Simulation summary

fluorinated α-Al2O3(0001), with 15.3 bridging F per nm², then modified (O replaced by 2 F: 0.7 per nm²), recoil ejection of F from the surface, kick along the outward normal to the F atom, which has 1 F-Al bond to the surface and is outermost, 1.37 nm² cell at 0 K by r2SCAN => length of its F-Al bond to the surface (before the kick) 1.63 Å, Bader charge of the kicked F (before the kick) -0.83 e, mean Bader charge of the Al bonded to it (before the kick) 2.53 e